Calculated properties

Formula; System; Method; Remark; Result
α-cristobalite SiO2(101) with 4.9 single silanols per nm²; "reaction O-Zr(C5H5)(NMe2)2* → O-ZrH(C5H5)(NMe2)* + MeN=CH2 (β-hydride elimination; following O-H* + ZrCp(NMe2)3 → O-Zr(C5H5)(NMe2)2* + HNMe2; the grafted Zr is bonded to one O of the surface), 1.63 nm² cell"; ωB97M-V//r2SCAN+rVV10 with a CCSD(T) cluster correction; not checked against measurements; "activation barrier 2.02 eV; reverse barrier (from the adsorbed products) 0.35 eV; overall barrier (largest rise from any state to a later one, desorption included) 2.33 eV"
Si(100)-(2×1) surface with every surface dimer terminated by one H per atom; "etch step (*Si)SiF3 + HF(g) + HF(g) → *SiH + HF(g) + SiF4(g) (HF breaking the last Si-Si back bond, with a second HF as the proton's relay; once the site has reacted with 2 HF), surface unit cell of 1.18 nm²"; RPBE//r2SCAN+rVV10; r2SCAN+rVV10 missed its lab check on barriers; "activation barrier (from the adsorbed state) 1.83 eV; transition-state energy (relative to the separated reactants) 1.69 eV; reverse barrier (from an intermediate) 3.31 eV"